DFT results

According to r²SCAN, amorphous In$_{28.6}$Si$_{9.5}$O$_{61.9}$ (remark: a learned potential made the glass) has a low-frequency dielectric constant of 12.3.
According to r²SCAN+rVV10, amorphous (Si$_{0.78}$Ti$_{0.22}$)O$_2$ (remark: a learned potential made the glass) has a density ρ of 2.462 g cm⁻³, an E of 60.7 GPa, an avg. CN of cations of 4.12, a bond length (mean) of 1.670 Å and a formation energy per atom (E$_{form}$) of -3.02 eV per atom.
According to r²SCAN, amorphous Si26Se74 (remark: a learned potential made the glass) has a low-frequency dielectric constant of 5.83.
At the r²SCAN level, amorphous Hf$_{9.3}$Zr$_{9.3}$La$_{7.6}$Te$_{8.3}$O$_{65.4}$ (remark: a learned potential made the glass) shows a low-frequency dielectric constant of 18.1.
At the r²SCAN level, amorphous cobalt-iron-boron-phosphorus (58 at.% Co, 5 at.% Fe, 12 at.% B and 25 at.% P) (remark: a learned potential made the glass) shows a density ρ of 7.337 g cm⁻³, an average coordination number Z of 10.9, a bond length (mean) of 2.397 Å and a formation energy per atom (E$_{form}$) of -0.185 eV per atom.
According to r²SCAN+D3, amorphous Sb23Ge18As13Te37.7Se8.3 (remark: a learned potential made the glass) has a formation energy per atom (ΔE$_f$) of 0.0143 eV per atom.
According to r²SCAN, amorphous AsSe (remark: a learned potential made the glass) has a low-frequency dielectric constant of 12.0.
At the r²SCAN level, amorphous Ge27Te51Se22 (remark: a learned potential made the glass) shows a low-frequency dielectric constant of 18.2.
At the r²SCAN+rVV10 level, amorphous Si57La37Mg6 oxide (remark: a learned potential made the glass) shows a density ρ of 4.175 g cm⁻³, an E of 82.3 GPa, an avg. CN of cations of 5.27, a bond length (mean) of 2.105 Å and a formation energy per atom (E$_{form}$) of -3.32 eV per atom.
According to r²SCAN, amorphous Si66Al26Ba8 oxynitride with 34% N (remark: a learned potential made the glass) has a low-frequency dielectric constant of 7.40.
At the r²SCAN with HSE06's shift level, amorphous In$_{18.6}$Ge$_{9.5}$Si$_{8.4}$O$_{63.6}$ (remark: a learned potential made the glass) shows a refractive index at 633 nm of 1.849.
According to r²SCAN+rVV10, amorphous ITO (Sn:In = 76:24) (remark: a learned potential made the glass) has a density ρ of 6.739 g cm⁻³, an E of 128 GPa, an avg. CN of cations of 5.89, a bond length (mean) of 2.091 Å and a formation energy per atom (E$_{form}$) of -1.76 eV per atom.
According to r²SCAN, amorphous Si$_{23.5}$B$_{6.1}$Mg$_{4.3}$Al$_{2.2}$O$_{63.8}$ (remark: a learned potential made the glass) has a low-frequency dielectric constant of 4.82.
According to r²SCAN+rVV10, amorphous Sn69In22Ga9 oxide (remark: a learned potential made the glass) has a density ρ of 6.579 g cm⁻³, an E of 130 GPa, an avg. CN of cations of 5.78, a bond length (mean) of 2.075 Å and a formation energy per atom (E$_{form}$) of -1.77 eV per atom.
At the r²SCAN level, amorphous Ta$_{20.7}$Zn$_{13.8}$O$_{65.5}$ (remark: a learned potential made the glass) shows a low-frequency dielectric constant of 18.4.
According to r²SCAN+rVV10, amorphous Si89Y11 oxide (remark: a learned potential made the glass) has a density ρ of 2.540 g cm⁻³, an E of 56.5 GPa, an avg. CN of cations of 4.15, a bond length (mean) of 1.709 Å and a formation energy per atom (E$_{form}$) of -3.04 eV per atom.
According to r²SCAN with HSE06's shift, amorphous gallium-silicon-antimony-tellurium (15 at.% Ga, 13 at.% Si, 41 at.% Sb and 31 at.% Te) (remark: a learned potential made the glass) has a refractive index at 1550 nm of 4.704.
According to r²SCAN, amorphous Zn$_{12}$Sn$_{11.2}$In$_{9.6}$Ga$_{7.2}$O$_{59.8}$ (remark: a learned potential made the glass) has a low-frequency dielectric constant of 15.1.
At the r²SCAN level, amorphous Al$_{28.1}$Si$_{9.9}$O$_{62}$ (remark: a learned potential made the glass) shows a low-frequency dielectric constant of 6.95.
At the r²SCAN level, amorphous In$_{15.8}$Ge$_{11}$Sn$_{5.1}$Ga$_{4.8}$O$_{63.2}$ (remark: a learned potential made the glass) shows a low-frequency dielectric constant of 13.4.
At the r²SCAN+D3 level, amorphous gallium-germanium-arsenic-tellurium-selenium (11 at.% Ga, 11 at.% Ge, 12 at.% As, 31.7 at.% Te and 34.3 at.% Se) (remark: a learned potential made the glass) shows a formation energy per atom (ΔE$_f$) of -0.146 eV per atom.
At the r²SCAN+rVV10 level, amorphous germanium-silicon-phosphorus-tellurium (25 at.% Ge, 27 at.% Si, 11 at.% P and 37 at.% Te) (remark: a learned potential made the glass) shows a density ρ of 4.472 g cm⁻³, an E of 35.0 GPa, an average coordination number Z of 3.15, a bond length (mean) of 2.512 Å and a formation energy per atom (E$_{form}$) of 0.0717 eV per atom.
According to r²SCAN with HSE06's shift, amorphous Ta$_{24}$Ti$_{5.3}$O$_{70.7}$ (remark: a learned potential made the glass) has a theoretical optical band gap (Tauc) of 4.41 eV and a refractive index at 633 nm of 2.144.
At the r²SCAN level, amorphous Ta$_{16.8}$Hf$_{13.7}$O$_{69.5}$ (remark: a learned potential made the glass) shows a low-frequency dielectric constant of 18.6.